First-principles data

compound  space group  case  functional  remark  result  measured
Zn2TaN3  Cmc21  (100) surface, 14.6 Å film  SCAN+rVV10  -  computed smallest direct gap 2.810 eV  -
Rb₃Ag₃As₂ (rubidium silver arsenide)  #166  -  DFT-PBEsol  doubtful  mean electronic relative permittivity 7.699; long-wavelength refractive index (mean over directions) 2.775  -
orthorhombic CoSe2  Pnnm  (010) surface, 14.3 Å film  BEEF-vdW  -  surface energy 0.41 J/m2  -
B₄InN₄P  #160  As-on-P substitution (AsP), dopant: As, 14.3%  DFT (r2SCAN)  -  density of states within about 0.4 eV of the Fermi level 0.126 states/eV per atom  -
Ti₂N (titanium nitride)  #162  (101̄0) surface, d_slab = 11.8 Å  hybrid DFT (HSE06)  -  density of states within about 0.2 eV of the Fermi level 0.427 states/eV per atom  -
6R-TaSe2  R3m  -  r2SCAN+rVV10  -  density of states within about 0.4 eV of the Fermi level 0.534 states/eV per atom  -
Fe₂Si (iron silicide)  #164  -  DFT (r2SCAN)  doubtful  lattice constant a 3.904 Å; lattice constant c 4.821 Å  a = 4.05, c = 5.09 Å (hexagonal)
ordered Cd₀.₃₇₅Hg₀.₆₂₅Te  #8  neutral H interstitial defect (Hᵢ), 32 atoms per supercell, pure elements as reference  r2SCAN+SOC  doubtful: it includes the strain energy of another functional's geometry  formation energy 1.43 eV  -
CuNb₂O₆ (copper niobium oxide)  #2  (100) surface, d_slab = 3.6 Å  DFT-PBEsol  not the ground state  electron affinity 5.65 eV  -
intermetallic Ni₃PdCu₂Sn₂  #224  -  DFT-PBEsol  -  density of states within about 0.4 eV of the Fermi level 0.550 states/eV per atom  -
Y₂FeC₂ (yttrium iron carbide)  #12  (001) surface, d_slab = 22.5 Å  DFT (r2SCAN)  -  density of states within about 0.2 eV of the Fermi level 0.450 states/eV per atom; spin polarisation near the Fermi level -14.54 %; largest spin moment on one atom 1.930 μB  -
intermetallic Sc₂ZrIn  #139  (100) surface, d_slab = 6.6 Å  DFT (r2SCAN)  -  work function 3.38 eV  -